* Li4RhH4 (I4/m): r²SCAN density 2.81 g/cm³, energy of cohesion 2.80 eV/atom, DOS at the Fermi level 0.125 per eV per atom [experimental value: density = 2.707 g/cm³ (tetragonal, single crystal, single-crystal X-ray diffraction)]
* strontium manganese oxide Sr2MnO4 (I4/mmm): PBEsol+U, on the structure from r2SCAN+U ε_inf 6.31
* Ba4Pt3Ge12Si4P4 (P-43n): r2SCAN+rVV10 net magnetic moment μ 0.00 μB/atom
* ScTaO4 (scandium tantalate) (C2/m): r2SCAN0, of the electrons alone, at long wavelengths optical anisotropy Δn 0.068, refractive index 1.904
* bismuth aluminum sulfide BiAlS3 (Pnma): r2SCAN with the gap of HSE06, with independent particles imaginary refractive index k of the film at 248 nm 2.44, index of refraction of the film at 248 nm 2.80
* Si7C8P (F-43m): r²SCAN B_0 229 GPa
* Ag2GaAlTe4 (I-42m), temperature: 300: r2SCAN+rVV10 lattice thermal conductivity along the most conductive direction at 300 K (BTE, r2SCAN) 2.12 W/(m·K), isotopically pure average lattice thermal conductivity at 300 K (r2SCAN, BTE) 1.82 W/(m·K), proportion of heat-carrying phonon scattering due to four-phonon interactions in an r2SCAN BTE calculation at 300 K 25.6 %, mean free path above which phonons carry half of the heat at 300 K (Boltzmann transport, r²SCAN) 13.6 nm, lattice thermal conductivity along the a axis at 300 K from the Boltzmann transport equation with r2SCAN 2.12 W/(m·K), lattice contribution to the thermal conductivity along b at 300 K (Boltzmann transport, r2SCAN meta-GGA) 2.12 W/(m·K)
* Hf2B2C (R-3m): PBEsol phonon-limited resistivity along the most conductive direction at 300 K 6.27 μΩ-cm, electrical resistivity anisotropy ratio (max/min) 1.09, resistivity due to phonon scattering at 77 K, calculated with Ziman's formula 0.51 μΩ-cm, phonon-limited temperature coefficient of resistivity α (300 K) 0.515 % per K, electron momentum relaxation time at 300 K (Drude model) 40.8 fs, DFT-PBEsol intraband plasma frequency 4.26 eV
* In6Se3S4 (R3): isotropic Eliashberg theory in r2SCAN superconducting critical temperature T_c from the isotropic Eliashberg equations 6.2 K
* ScHfAu4 intermetallic (P4/mmm): r2SCAN, with independent particles imaginary refractive index k of the film at 248 nm 2.18, index of refraction of the film at 248 nm 2.73
* Be3SiAs2Te2 (P-4m2), temperature: 300, mass of: Be, mass: 69.7: Boltzmann equation in r2SCAN+rVV10, with Be's mass set to 69.7 average lattice thermal conductivity at 300 K (BTE, r2SCAN) with the atomic mass of one element changed 27.54 W/(m·K), lattice thermal conductivity along the most conductive direction at 300 K (BTE, r2SCAN, atomic mass of one element changed) 31.50 W/(m·K), minimum over directions of the lattice thermal conductivity κ_l at 300 K from r2SCAN Boltzmann transport with mass substitution on one element 19.61 W/(m·K), ratio of maximum to minimum directional lattice thermal conductivity at 300 K from the Boltzmann transport equation with r2SCAN and an altered atomic mass for one element 1.61, r2SCAN BTE isotope-pure κ_ph at T = 300 K, averaged over directions, with one element assigned a different mass 28.57 W/(m·K), r²SCAN BTE mode-averaged phonon linewidth normalized by frequency at 300 K with mass substitution on one element 0.33 %
* yttrium zinc silicide YZnSi (P-6m2): r²SCAN net magnetic moment μ 0.00 μB/atom
* VRuIr6 intermetallic (Fm-3m): r²SCAN median-to-maximum ratio of the plasma frequencies along the three principal axes 1, planar-surface α_s 26 %, daylight transmittance at a film thickness of 10 nm 8 %, Q_LSP (−ε′/ε″) at 633 nm 0.19, reflectivity at 633 nm 69 %, polarization contrast in reflectance at 633 nm 0 points
* W2B (I4/mcm): r²SCAN density 17.09 g/cm³, E_hull (compound itself excluded from the hull) -13 meV atom⁻¹, energy of cohesion 7.64 eV/atom, DOS at the Fermi level 0.54 per eV per atom [experimental value: density = 17.09 g/cm³ (tetragonal, theoretical (X-ray) density)]
* ErSi (erbium monosilicide) (Pnma): r2SCAN+rVV10 spin polarization P of the electric current (P < 0 for minority spin) 0.00 %, rms Fermi velocity 5.29 10⁵ m/s, lowest intraband plasma frequency over all polarization directions 2.46 eV, ρλ product 18.2 10⁻¹⁶ Ω m², ρ_0λ along the optimal transport axis 9.1 10⁻¹⁶ Ω m², resistivity–mean free path product along the least favorable axis 40.8 10⁻¹⁶ Ω m²
* IrPdIn2 intermetallic (Fm-3m): r²SCAN density 12.80 g/cm³, E_hull (compound itself excluded from the hull) 59 meV atom⁻¹, energy of cohesion 4.35 eV/atom, DOS at the Fermi level 0.47 per eV per atom
* cobalt beryllium boride Co3Be4B2 (P-62m), spin-orbit: if heavy: r2SCAN with the coupling to phonons Sommerfeld coefficient γ (r2SCAN, SOC-corrected where applicable) 7.72 mJ/(mol K²)
* BeAl2GeN4 (I-4): r²SCAN (remark: without LO-TO splitting) highest Γ-point phonon frequency 771 cm⁻¹
* potassium niobium sulfide KNbS2 (P21/m): r²SCAN density 3.94 g/cm³, E_hull (compound itself excluded from the hull) 56 meV atom⁻¹, energy of cohesion 4.64 eV/atom, DOS at the Fermi level 0.19 per eV per atom
* cubic GeTe (Fm-3m), (111) surface: r²SCAN (remark: perhaps lowered by a distortion) specific surface energy 0.23 J/m2
* Ta12C7N (P1): r²SCAN lowest intraband plasma frequency over all polarization directions 2.76 eV, ħω_p (largest principal component) 3.68 eV, plasma frequency along the a axis 2.77 eV, intraband plasma frequency for b-axis polarisation 3.25 eV, ħω_p,c 3.38 eV, rms Fermi velocity 3.07 10⁵ m/s
* TlBi intermetallic (P21/m): r2SCAN+rVV10 B_0 23 GPa
* sodium lanthanum tantalum oxide Na3LaTa4O12 (Im-3): r²SCAN intrinsic resistivity at 300 K 23.4 μΩ-cm
* AgZnAuSiTe4 (I-4), temperature: 300, bands: hse06, carriers: electrons, doping: 19: AMSET without the carriers' screening of phonons (r2SCAN's bands fitted to HSE06's, with spin-orbit coupling) S (AMSET, n_e = 10¹⁹ cm⁻³, T = 300 K) -125 uV/K, (S²σ)_max (n-type, T = 300 K, AMSET) 10.3 μW/(cm K²), peak n-type thermoelectric power factor S²σ at 300 K along the most favorable axis, from AMSET 11.6 μW/(cm K²), AMSET n-type PF_best/PF_worst at 300 K and the optimal doping for the best axis 1.5, peak n-type ZT at 300 K with an assumed lattice thermal conductivity 0.18